First-principles data

## AgBIr (Fdd2, #43)
r2SCAN meta-GGA results
G-modulus: 78.8 GPa
elastic modulus (E): 210 GPa
Poisson's ratio: 0.33
density: 13.1 g cm⁻³
bulk modulus B: 209 GPa
universal anisotropy index (5G_V/GR + KV/KR − 6): 0.61

## CoNi3Si4Zr2 (P-4m2, #115)
r2SCAN meta-GGA results
G-modulus: 82.4 GPa
elastic modulus (E): 215 GPa
Poisson's ratio: 0.31
density: 6.52 g cm⁻³
bulk modulus B: 185 GPa
universal anisotropy index (5G_V/GR + KV/KR − 6): 0.72

## AlMn3Nb2 (P6_3/mmc, #194)
r2SCAN meta-GGA results
G-modulus: 104 GPa
elastic modulus (E): 239 GPa
Poisson's ratio: 0.15
density: 7.07 g cm⁻³
bulk modulus B: 113 GPa
universal anisotropy index (5G_V/GR + KV/KR − 6): 0.01

## NiSe5Ta (Cmcm, #63)
r2SCAN+rVV10 results
G-modulus: 19.4 GPa
elastic modulus (E): 50.5 GPa
Poisson's ratio: 0.30
density: 7.03 g cm⁻³
bulk modulus B: 32.7 GPa
universal anisotropy index (5G_V/GR + KV/KR − 6): 7.8

## Se9Ta2 (P-1, #2)
r2SCAN+rVV10 results
G-modulus: 12.3 GPa
elastic modulus (E): 31.2 GPa
Poisson's ratio: 0.27
density: 6.27 g cm⁻³
bulk modulus B: 18.4 GPa
universal anisotropy index (5G_V/GR + KV/KR − 6): 2.1

## γ-MoNi3
r2SCAN meta-GGA results
G-modulus: 97.6 GPa
elastic modulus (E): 260 GPa
Poisson's ratio: 0.33
density: 9.79 g cm⁻³
bulk modulus B: 255 GPa
universal anisotropy index (5G_V/GR + KV/KR − 6): 0.51

## Mg2FeO3 (Cm)
r2SCAN+U results
G-modulus: 106 GPa
elastic modulus (E): 264 GPa
Poisson's ratio: 0.24
density: 4.39 g cm⁻³
bulk modulus B: 170 GPa
universal anisotropy index (5G_V/GR + KV/KR − 6): 0.04

## Br5Cs4In (I4, #79)
r2SCAN+rVV10 results
G-modulus: 5.0 GPa
elastic modulus (E): 13.3 GPa
Poisson's ratio: 0.32
density: 3.94 g cm⁻³
bulk modulus B: 12.1 GPa
universal anisotropy index (5G_V/GR + KV/KR − 6): 6.6

## ordered Ba0.5Sr0.5S (P6_3/mmc, #194)
r2SCAN+rVV10 results
G-modulus: 28.6 GPa
elastic modulus (E): 72.0 GPa
Poisson's ratio: 0.26
density: 4.06 g cm⁻³
bulk modulus B: 49.2 GPa
universal anisotropy index (5G_V/GR + KV/KR − 6): 0.14

## half-Heusler CoNbSb (F-43m, #216)
r2SCAN meta-GGA results
G-modulus: 58.0 GPa
elastic modulus (E): 156 GPa
Poisson's ratio: 0.35
density: 8.64 g cm⁻³
bulk modulus B: 168 GPa
universal anisotropy index (5G_V/GR + KV/KR − 6): 0.30
measured: density 8.866 g/cm³ (half-Heusler, polycrystal, from lattice constant, hot pressed at 1100 C, X-ray density)

## CdPtSr (Pnma, #62)
r2SCAN meta-GGA results
G-modulus: 25.7 GPa
elastic modulus (E): 68.4 GPa
Poisson's ratio: 0.33
density: 9.01 g cm⁻³
bulk modulus B: 66.6 GPa
universal anisotropy index (5G_V/GR + KV/KR − 6): 0.61

## NdSe3Yb (Cmcm, #63)
r2SCAN+rVV10 results
G-modulus: 26.8 GPa
elastic modulus (E): 70.8 GPa
Poisson's ratio: 0.32
density: 7.05 g cm⁻³
bulk modulus B: 65.5 GPa
universal anisotropy index (5G_V/GR + KV/KR − 6): 0.53

## LaScSi3 (Cmcm, #63)
r2SCAN meta-GGA results
G-modulus: 55.0 GPa
elastic modulus (E): 138 GPa
Poisson's ratio: 0.26
density: 4.40 g cm⁻³
bulk modulus B: 93.6 GPa
universal anisotropy index (5G_V/GR + KV/KR − 6): 0.44

## Ba2HoNbO6 (Fm-3m, #225)
r2SCAN meta-GGA results
G-modulus: 88.9 GPa
elastic modulus (E): 223 GPa
Poisson's ratio: 0.26
density: 6.95 g cm⁻³
bulk modulus B: 153 GPa
universal anisotropy index (5G_V/GR + KV/KR − 6): 0.22

## Zr3Co2RuGa3 (P-62m)
r2SCAN meta-GGA results
G-modulus: 68.4 GPa
elastic modulus (E): 178 GPa
Poisson's ratio: 0.30
density: 8.12 g cm⁻³
bulk modulus B: 150 GPa
universal anisotropy index (5G_V/GR + KV/KR − 6): 0.11

## CaMn6As4 (P-6m2)
r2SCAN meta-GGA results
G-modulus: 46.8 GPa
elastic modulus (E): 113 GPa
Poisson's ratio: 0.21
density: 5.85 g cm⁻³
bulk modulus B: 65.2 GPa
universal anisotropy index (5G_V/GR + KV/KR − 6): 0.03

## Au3Ca5 (I4/mcm, #140)
r2SCAN meta-GGA results
G-modulus: 15.6 GPa
elastic modulus (E): 41.6 GPa
Poisson's ratio: 0.33
density: 5.92 g cm⁻³
bulk modulus B: 41.2 GPa
universal anisotropy index (5G_V/GR + KV/KR − 6): 0.36

## BaF8Y2 (C2/m, #12)
r2SCAN meta-GGA results
G-modulus: 37.7 GPa
elastic modulus (E): 99.2 GPa
Poisson's ratio: 0.32
density: 5.04 g cm⁻³
bulk modulus B: 88.0 GPa
universal anisotropy index (5G_V/GR + KV/KR − 6): 1.5
measured: density 5 g/cm³

## Hf3IrN (Cmcm, #63)
r2SCAN meta-GGA results
G-modulus: 99.1 GPa
elastic modulus (E): 255 GPa
Poisson's ratio: 0.29
density: 15.1 g cm⁻³
bulk modulus B: 201 GPa
universal anisotropy index (5G_V/GR + KV/KR − 6): 0.37

## Rh12Sn7Sr2 (P-6, #174)
r2SCAN meta-GGA results
G-modulus: 22.7 GPa
elastic modulus (E): 64.6 GPa
Poisson's ratio: 0.42
density: 9.55 g cm⁻³
bulk modulus B: 140 GPa
universal anisotropy index (5G_V/GR + KV/KR − 6): 4.2

## BiNiO8V2 (P-3m1, #164)
r2SCAN+U results
G-modulus: 33.7 GPa
elastic modulus (E): 90.9 GPa
Poisson's ratio: 0.35
density: 4.99 g cm⁻³
bulk modulus B: 100 GPa
universal anisotropy index (5G_V/GR + KV/KR − 6): 0.44

## F6HfSr (P2_1/c, #14)
r2SCAN meta-GGA results
G-modulus: 17.7 GPa
elastic modulus (E): 47.7 GPa
Poisson's ratio: 0.35
density: 4.93 g cm⁻³
bulk modulus B: 50.0 GPa
universal anisotropy index (5G_V/GR + KV/KR − 6): 3.7

## AuCr2S4 (Fd-3m, #227)
r2SCAN meta-GGA results
G-modulus: 24.9 GPa
elastic modulus (E): 68.7 GPa
Poisson's ratio: 0.38
density: 5.54 g cm⁻³
bulk modulus B: 96.3 GPa
universal anisotropy index (5G_V/GR + KV/KR − 6): 0.45

## Sr2InTaO6 (Fm-3m)
r2SCAN meta-GGA results
G-modulus: 86.6 GPa
elastic modulus (E): 221 GPa
Poisson's ratio: 0.28
density: 6.90 g cm⁻³
bulk modulus B: 166 GPa
universal anisotropy index (5G_V/GR + KV/KR − 6): 0.16

## Ca3Ni3Si2 (Pnma, #62)
r2SCAN meta-GGA results
G-modulus: 34.1 GPa
elastic modulus (E): 84.8 GPa
Poisson's ratio: 0.24
density: 3.59 g cm⁻³
bulk modulus B: 53.8 GPa
universal anisotropy index (5G_V/GR + KV/KR − 6): 0.89

## IrRhTi (P6_3/mmc, #194)
r2SCAN meta-GGA results
G-modulus: 96.3 GPa
elastic modulus (E): 257 GPa
Poisson's ratio: 0.34
density: 13.3 g cm⁻³
bulk modulus B: 261 GPa
universal anisotropy index (5G_V/GR + KV/KR − 6): 0.53

## AlCoCuZr (F-43m, #216)
r2SCAN meta-GGA results
G-modulus: 69.4 GPa
elastic modulus (E): 179 GPa
Poisson's ratio: 0.29
density: 6.82 g cm⁻³
bulk modulus B: 140 GPa
universal anisotropy index (5G_V/GR + KV/KR − 6): 0.21

## BaBi4Br2O6 (I4/mmm, #139)
r2SCAN+rVV10 results
G-modulus: 28.9 GPa
elastic modulus (E): 72.1 GPa
Poisson's ratio: 0.25
density: 8.03 g cm⁻³
bulk modulus B: 37.1 GPa
universal anisotropy index (5G_V/GR + KV/KR − 6): 1.9

## elpasolite AlH6LiNa2
r2SCAN meta-GGA results
G-modulus: 31.3 GPa
elastic modulus (E): 73.2 GPa
Poisson's ratio: 0.17
density: 1.47 g cm⁻³
bulk modulus B: 37.0 GPa
universal anisotropy index (5G_V/GR + KV/KR − 6): 0.15
measured: density 1.405 g/cm³

## Ge7InTi4 (I-4m2, #119)
r2SCAN meta-GGA results
G-modulus: 76.4 GPa
elastic modulus (E): 187 GPa
Poisson's ratio: 0.23
density: 6.80 g cm⁻³
bulk modulus B: 113 GPa
universal anisotropy index (5G_V/GR + KV/KR − 6): 0.18

## LaNbRu (P4/nmm, #129)
r2SCAN meta-GGA results
G-modulus: 22.0 GPa
elastic modulus (E): 61.3 GPa
Poisson's ratio: 0.39
density: 7.97 g cm⁻³
bulk modulus B: 90.6 GPa
universal anisotropy index (5G_V/GR + KV/KR − 6): 1.2

## CeRbTe2 (R-3m, #166)
r2SCAN+rVV10 results
G-modulus: 16.5 GPa
elastic modulus (E): 41.5 GPa
Poisson's ratio: 0.26
density: 5.02 g cm⁻³
bulk modulus B: 28.6 GPa
universal anisotropy index (5G_V/GR + KV/KR − 6): 1.1